Simulation summary

When GeH$_4$/wz-ZnO(10$\bar{1}$0), hydroxylated (terminal OH: 3.0 nm⁻², bridging OH: 3.0 nm⁻², H$_2$O: 3.0 nm⁻²) (coverage 0.75 per nm², intact) is calculated with r²SCAN+rVV10, the shortest nonbonded distance from adsorbate H to surface Zn is 2.89 Å and the largest change in Ge-H bond length on adsorption is 0.006 Å.